Computed values

Calculations on hexagonal MnMoN₂ (manganese molybdenum nitride) (space group P6̄m2, #187) (+2% biaxial strain in (112̄0), no Poisson relaxation) with PBEsol yield a magnetic moment of 0.0 Bohr magnetons per atom.

Calculations on cubic CuAlCr₄S₈ (copper aluminum chromium sulfide) (space group F4̄3m, #216) with PBEsol yield a magnetic moment of 0.9 Bohr magnetons per atom.

With PBE, we obtain for monoclinic Mn-Fe-Co-Pd compound MnFe₂CoPd₂ (space group P2/m, #10) a magnetic moment of 2.0 Bohr magnetons per atom.

Calculations on B2 NiMn (space group Pm3̄m, #221) with PBEsol yield a magnetic moment of 2.1 Bohr magnetons per atom.